First-principles data

crystal  case  theory  remark  stable charge state at the Si VBM [e]  equilibrium charge state at EF = EC in Si [e]
interstitial O near the SiO2/Si(001) interface with 1.5% in-plane biaxial tension  5.1 Å into amorphous SiO2 from interface 2, bonded to 1 O + 1 Si at charge 0 and to 2 Si at charge -2  r2SCAN meta-GGA  one site in one model; shallow levels aren't counted; the defect moves or rebonds away from this site; its depth differs with its charge  -1  -2
V_Si with 3 H atoms added, near the interface of Si3N4 on Si(001)  depth in Si = 3.8 Å, relative to interface 1  r2SCAN meta-GGA  one site in one model; shallow levels aren't counted  1  -1
Hf_Si in the vicinity of the HfO2/Si(001) interface  1.3 Å into the Si from interface 2, the lower (001) face of Si against HfO2, at a site bonded to 4 Si  HISS  one site in one model; shallow levels aren't counted; includes a wider rearrangement of the stack; its depth differs with its charge  2  -2
O vacancy near an interface of the HfO2/SiO2/Si(001) stack  depth 2.8 Å into a-HfO2 from the second SiO2–HfO2 interface (interface 3), bonded to 4 Hf  HISS  one site in one model; shallow levels aren't counted; the defect moves or rebonds away from this site; a lower structure may be missing  2  0.00
interstitial H near the interfaces of Hf0.5Zr0.5O2 over SiO2 on Si(001)  0.7 Å into the amorphous SiO2 from interface 2, the first interface of SiO2 with Hf0.5Zr0.5O2, bonded to 1 O at charge +1, bonded to 1 Hf + 1 Zr at charge -1  HSE06 hybrid DFT  one site in one model; shallow levels aren't counted; its depth differs with its charge  1  -1